First-principles data

compound & case & theory & remark & segregation energy to the first (top) atomic layer from the 9th (negative = energetically favored) [eV] & segregation energy from layer 9 to layer 2, negative if favorable [eV] & layer-9-to-layer-3 segregation energy, inter-row position, negative values favour segregation [eV] & ΔE(9→3) under a dimer row, negative when favorable [eV] & ΔE(9→4) between dimer rows, negative when favorable [eV] & energy change on moving the atom from the ninth to the fourth layer, beneath a dimer row [eV] \\
\hline
Ge(001)-(2×1):H & neutral P atom on Ge's site, A = 1.28 nm² per surface cell & HSE06-D3(BJ)//r2SCAN+rVV10 & r2SCAN+rVV10 missed its lab check & -0.22 & -0.24 & 0.11 & -0.30 & 0.07 & -0.17 \\
clean Ge(001)-2x1 & neutral Al atom on Ge's site, A = 1.28 nm² per surface cell & rev-vdW-DF2//r2SCAN+rVV10 & r2SCAN+rVV10 missed its lab check; may include the trapping of the dopant's carrier & 0.13 & 0.38 & -0.14 & -0.05 & -0.06 & 0.04 \\